formula  space group  case  expt.  method  remark  result
BiVO4  Cmmm  -  -  DFT (PBE)  -  near-Fermi-level density of states (DOS, window half-width ≈ 0.2 eV) 0.103 states/eV per atom
L11 PtCo  -  spin polarization neglected  PtCo (phase not stated): density 15.7 g/cm³ (X-ray density)  DFT (PBEsol)  -  lattice constant a 2.659 Å; lattice parameter c 12.46 Å; theoretical density 16.59 g/cm³; mean nearest-neighbor separation 2.583 Å
Rb2NiTe2  Immm  +1% uniaxial strain along [010]  -  MACE-MPA-0 (machine-learned potential)  without LO-TO splitting  highest phonon wavenumber at q = 0 (without LO–TO splitting) 223 1/cm
tetragonal Al2InF9  #123  -  -  DFT (PBEsol)  -  effective mass of electrons 0.65 m_0